Within rev-vdW-DF2, the reaction CHCHCCHO* → CHCHCCO* + H* on Ru(10-15) is found to have a C-H distance in the transition state (breaking bond) of 1.60 Å, a magnitude of the transition state's imaginary frequency (rigid slab) of 821 cm-1, a net Bader charge on the adsorbate in the transition state of -1.31 e and a zero-point correction to the forward barrier of -0.20 eV.
Within rev-vdW-DF2, CH3CHNH* → CH3CNH* + H* on Rh(111) is found to have a C-H distance in the transition state (breaking bond) of 1.40 Å, a magnitude of the transition state's imaginary frequency (rigid slab) of 494 cm-1, a net Bader charge on the adsorbate in the transition state of -0.22 e and a zero-point correction to the forward barrier of -0.12 eV.